According to r2SCAN meta-GGA, Ni5O12As2 (C2/m, monoclinic) has a K0 of 119 GPa.
At the r2SCAN meta-GGA level, AuTb6Te5 (C2/m, monoclinic) shows a K0 of 58 GPa.
At the r2SCAN+U level, Cu20CrO40As7 (P1, triclinic) shows a K0 of 92 GPa.
At the r2SCAN meta-GGA level, Be7AuMg8Si16P32 (I-4, tetragonal) shows a K0 of 88 GPa.
At the r2SCAN meta-GGA level, full-Heusler TiCo2Ge shows a K0 of 199 GPa.
At the r2SCAN meta-GGA level, Al2NiGd (Cmcm, orthorhombic) shows a K0 of 92 GPa.
At the r2SCAN meta-GGA level, Ni2MnTe3 (P21/m) shows a K0 of 21 GPa.
At the r2SCAN meta-GGA level, Au3Mg2Ba (Cmcm, orthorhombic) shows a K0 of 52 GPa.
At the r2SCAN meta-GGA level, RhRuZr2 (Fm-3m, cubic) shows a K0 of 184 GPa.
According to r2SCAN meta-GGA, Fe6CoIn (P4/mmm) has a K0 of 167 GPa.
At the r2SCAN+rVV10 level, Ta6S (P-1, triclinic) shows a K0 of 211 GPa.
According to r2SCAN meta-GGA, Rh3Lu2Ge (R-3m, rhombohedral) has a K0 of 159 GPa.
At the r2SCAN meta-GGA level, PrRh2Zn4 (I4/mmm) shows a K0 of 129 GPa.
At the r2SCAN meta-GGA level, In2CaP2 (P6_3/mmc, hexagonal) shows a K0 of 60 GPa.
At the r2SCAN+rVV10 level, high-temperature GeS2 shows a K0 of 15 GPa. In the lab, GeS2 (amorphous) shows a bulk modulus of 13.5 GPa.
According to r2SCAN meta-GGA, CoGeTe (Pbca, orthorhombic) has a K0 of 111 GPa.
At the r2SCAN meta-GGA level, TiFe14Ga (Cmmm) shows a K0 of 159 GPa.
At the r2SCAN meta-GGA level, MoNi8 (I4/mmm) shows a K0 of 235 GPa.
At the r2SCAN meta-GGA level, beta-Pd3Nb (Pmmn, orthorhombic) shows a K0 of 216 GPa.
According to r2SCAN meta-GGA, Ra4Ge2O (P2_1/m, monoclinic) has a K0 of 20 GPa.
According to r2SCAN meta-GGA, Nb3Dy2Si4 (P2_1/c, monoclinic) has a K0 of 148 GPa.
According to r2SCAN meta-GGA, RhHf7P16O56 (P1, triclinic) has a K0 of 26 GPa.
At the r2SCAN meta-GGA level, Zr3TaN2 (P21/m) shows a K0 of 201 GPa.
At the r2SCAN meta-GGA level, Nb2Co12P7 (P-6) shows a K0 of 241 GPa.